Simulation summary

When the Dy<sub>0.6</sub>Hf<sub>0.4</sub>O<sub>1.7</sub>/SiGe<sub>3</sub> heterojunction is calculated with DFT (r2SCAN) (remark: a learned potential made the glass; this method failed its lab check), the insulator mass density ρ is 8.341 g cm⁻³ and the electronic contribution to the insulator's dielectric constant is 3.809. We ran DFT (r2SCAN) on the Y<sub>0.8</sub>Hf<sub>0.2</sub>O<sub>0.97</sub>N<sub>0.42</sub>/GaN heterojunction (remark: a learned potential made the glass) and found that its insulator mass density ρ is 5.860 g cm⁻³ and its electronic contribution to the insulator's dielectric constant is 4.652. When amorphous Al2Be2O5 on GaN is calculated with DFT (r2SCAN) (remark: a learned potential made the glass), the insulator mass density ρ is 2.587 g cm⁻³ and the electronic contribution to the insulator's dielectric constant is 2.564. When the LaPO<sub>4</sub>/4H-SiC heterojunction is calculated with DFT (r2SCAN) (remark: a learned potential made the glass), the insulator mass density ρ is 4.287 g cm⁻³ and the electronic contribution to the insulator's dielectric constant is 3.006. We ran DFT (r2SCAN) on amorphous Be2P2O7 on 4H-SiC (remark: a learned potential made the glass) and found that its insulator mass density ρ is 2.151 g cm⁻³ and its electronic contribution to the insulator's dielectric constant is 2.143. We ran DFT (r2SCAN) on the Ga<sub>0.8</sub>Al<sub>0.2</sub>O<sub>1.5</sub>/4H-SiC heterojunction (remark: a learned potential made the glass) and found that its insulator mass density ρ is 4.537 g cm⁻³ and its electronic contribution to the insulator's dielectric constant is 3.220. When the Zr<sub>x</sub>Si<sub>1−x</sub>O<sub>2</sub> (x = 0.6)/1L WS<sub>2</sub> heterojunction is calculated with DFT (r2SCAN) (remark: a learned potential made the glass; this method failed its lab check), the insulator mass density ρ is 3.829 g cm⁻³ and the electronic contribution to the insulator's dielectric constant is 3.316. When the Zn<sub>0.6</sub>Zr<sub>0.4</sub>O<sub>1.4</sub>/4H-SiC heterojunction is calculated with DFT (r2SCAN) (remark: a learned potential made the glass), the insulator mass density ρ is 5.322 g cm⁻³ and the electronic contribution to the insulator's dielectric constant is 4.127. We ran DFT (r2SCAN) on the SiO<sub>2</sub>/InGaAs<sub>2</sub> heterojunction (remark: a learned potential made the glass; this method failed its lab check) and found that its insulator mass density ρ is 2.308 g cm⁻³ and its electronic contribution to the insulator's dielectric constant is 2.179. We ran DFT (r2SCAN) on the Hf<sub>0.6</sub>Sc<sub>0.4</sub>O<sub>1.8</sub>/GaN heterojunction (remark: a learned potential made the glass) and found that its insulator mass density ρ is 7.008 g cm⁻³ and its electronic contribution to the insulator's dielectric constant is 4.088. We ran DFT (r2SCAN) on the Ti<sub>0.7</sub>Nb<sub>0.3</sub>O<sub>1.84</sub>N<sub>0.2</sub>/GaN heterojunction (remark: a learned potential made the glass) and found that its insulator mass density ρ is 3.702 g cm⁻³ and its electronic contribution to the insulator's dielectric constant is 4.963. When the Zn<sub>0.7</sub>Y<sub>0.3</sub>O<sub>0.7</sub>N<sub>0.3</sub>/4H-SiC heterojunction is calculated with DFT (r2SCAN) (remark: a learned potential made the glass), the insulator mass density ρ is 5.123 g cm⁻³ and the electronic contribution to the insulator's dielectric constant is 4.729.